First-principles data

With transition-state theory on r2SCAN+rVV10 (no better than guessing on published processes), we obtain for the initial uptake of bis(acetylacetonato)dioxomolybdenum with no inhibitor on TiN(111), with a full layer of O in the places of the next N, and H on one O in three versus amorphous Si3N4 with 4.3 NH2 and 4.3 NH per nm² (p_precursor = 10 Pa) (remark: this method missed its lab check on sticking probabilities; first steps on ideal surfaces, not a film's selectivity; one patch of a glass that a learned potential made; the limits are for a further step that takes 1 s or no time; the slab has a lower form; this approach missed its lab check on selectivity; uptake on Si3N4 may be too low; uptake on oxidised TiN may be too low) a lower bound of log10 of the oxidized-TiN-to-Si₃N₄ uptake-rate ratio at 150 °C of -5.8 and an upper limit of the common logarithm of the ratio of the uptake rate on oxidized TiN to that on Si₃N₄ at 150 °C of 1.2.